Formula & System & Functional & Result \\
\hline
surface-bound atomic hydrogen on tungsten (110) & adsorbate density 15.8 H nm⁻² (9/cell), lowest-energy position of the weakest-bound atom, remaining adsorbates on the surface & rev-vdW-DF2 & vibrational frequency of H in the fixed host (lowest of three modes) 816 cm⁻¹; vibrational frequency of H in the fixed host (middle of three modes) 907 cm⁻¹; vibrational frequency of H in the fixed host (highest of three modes) 1403 cm⁻¹ \\
transition state for H diffusion into Pt(111) & the most weakly bound atom of an adsorbed layer of 14.8 H atoms/nm² (7 per cell), with the others left on the surface, between its most stable site up to 2.15 Å deep and that 2.15 to 4.3 Å deep & rev-vdW-DF2 & vibrational frequency of H in the fixed host (lower of two modes across the path) 1356 cm⁻¹; vibrational frequency of H in the fixed host (higher of two modes across the path) 1361 cm⁻¹ \\
atomic H on the Si-terminated tetragonal MoSi2(112) surface & 1.2 H atoms per nm², energetically preferred site & rev-vdW-DF2 & vibrational frequency of H in the fixed host (lowest of three modes) 497 cm⁻¹; vibrational frequency of H in the fixed host (middle of three modes) 578 cm⁻¹; vibrational frequency of H in the fixed host (highest of three modes) 2005 cm⁻¹ \\
subsurface interstitial H under the ferromagnetic Ni(111) surface & 2.1 H atoms/nm², most stable site up to 2.15 Å deep & rev-vdW-DF2 & vibrational frequency of H in the fixed host (lowest of three modes) 706 cm⁻¹; vibrational frequency of H in the fixed host (middle of three modes) 853 cm⁻¹; vibrational frequency of H in the fixed host (highest of three modes) 855 cm⁻¹ \\
subsurface interstitial H under the Al-terminated γ-TiAl(110) surface & indices of the four-atom cell, 1.5 H atoms/nm², most stable site up to 2.15 Å deep & rev-vdW-DF2 & vibrational frequency of H in the fixed host (lowest of three modes) 308 cm⁻¹; vibrational frequency of H in the fixed host (middle of three modes) 1025 cm⁻¹; vibrational frequency of H in the fixed host (highest of three modes) 1085 cm⁻¹ \\
the transition state for diffusion of H into the Al-terminated RuAl(100) surface & the most weakly bound atom of an adsorbed layer of 9.8 H atoms/nm² (7 per cell), with the others left on the surface, between its most stable site up to 2.15 Å deep and that 2.15 to 4.3 Å deep & rev-vdW-DF2 & vibrational frequency of H in the fixed host (lower of two modes across the path) 1436 cm⁻¹; vibrational frequency of H in the fixed host (higher of two modes across the path) 1936 cm⁻¹ \\
transition state for H diffusion into Cu(100) & 1.7 H/nm², most stable surface site ↔ most stable subsurface site within the top 2.15 Å & rev-vdW-DF2 & vibrational frequency of H in the fixed host (lower of two modes across the path) 1171 cm⁻¹; vibrational frequency of H in the fixed host (higher of two modes across the path) 1299 cm⁻¹ \\
interstitial H in the subsurface of Al/Sc-terminated Al$_{3}$Sc(111) & H coverage 10.3 atoms/nm² (9 per cell), most weakly bound atom at its most stable subsurface site within 2.15 Å of the surface, the rest staying adsorbed & rev-vdW-DF2 & vibrational frequency of H in the fixed host (lowest of three modes) 917 cm⁻¹; vibrational frequency of H in the fixed host (middle of three modes) 962 cm⁻¹; vibrational frequency of H in the fixed host (highest of three modes) 1526 cm⁻¹ \\
the transition state for diffusion of H into the stepped Mo(321) surface & the most weakly bound atom of an adsorbed layer of 14.4 H atoms/nm² (8 per cell), with the others left on the surface, between its most stable site up to 2.15 Å deep and that 2.15 to 4.3 Å deep & rev-vdW-DF2 & vibrational frequency of H in the fixed host (lower of two modes across the path) 1317 cm⁻¹; vibrational frequency of H in the fixed host (higher of two modes across the path) 2012 cm⁻¹ \\
subsurface H interstitial in Rh(111) & 8 H adatoms per cell (14.2 nm⁻²), the most weakly bound one moved to its preferred site between 2.15 and 4.3 Å deep while the rest remain adsorbed & rev-vdW-DF2 & vibrational frequency of H in the fixed host (lowest of three modes) 595 cm⁻¹; vibrational frequency of H in the fixed host (middle of three modes) 598 cm⁻¹; vibrational frequency of H in the fixed host (highest of three modes) 646 cm⁻¹ \\
atomic H on the Si-terminated tetragonal WSi2(112) surface & 1.2 H atoms/nm², most stable site & rev-vdW-DF2 & vibrational frequency of H in the fixed host (lowest of three modes) 508 cm⁻¹; vibrational frequency of H in the fixed host (middle of three modes) 594 cm⁻¹; vibrational frequency of H in the fixed host (highest of three modes) 2013 cm⁻¹ \\